DFT-HSE06 run on Ba3Pb2Cl10 (Pnma) finished: theoretical Eg (direct) = 5.37 eV
DFT-r2SCAN run on RhAsS (Pmn21) finished: theoretical Eg (direct) = 1.51 eV
DFT-r2SCAN run on Ba2ZrTeO6 (R3m) finished: theoretical Eg (direct) = 2.57 eV
DFT-HSE06 run on PZT 50/50 (Pb2ZrTiO6) (P4mm) finished: theoretical Eg (direct) = 3.76 eV, crystal density = 7.84 g/cm3, energy relative to competing phases = 46 meV/atom
DFT-r2SCAN run on NdGd(BO3)2 (P21/m) (remark: 4f levels left out) finished: theoretical Eg (direct) = 4.37 eV
r²SCANh run on Na2TlIrF6 (R3) finished: theoretical Eg (direct) = 3.90 eV, crystal density = 6.34 g/cm3
DFT-HSE06 run on ThZnAsN (P4/nmm) finished: theoretical Eg (direct) = 1.10 eV, crystal density = 8.47 g/cm3
DFT-HSE06 run on RbKNa2Br4 (R-3m) finished: theoretical Eg (direct) = 5.43 eV
DFT-HSE06 run on InGaSeS (P-6m2) finished: theoretical Eg (direct) = 1.62 eV
DFT-HSE06 run on HgMnS2 (R3m) finished: theoretical Eg (direct) = 1.66 eV
DFT-HSE06 run on PdInGaTe4 (I-4) finished: theoretical Eg (direct) = 1.57 eV
DFT-HSE06 run on LiBiSe2 (I41/amd) finished: theoretical Eg (direct) = 0.99 eV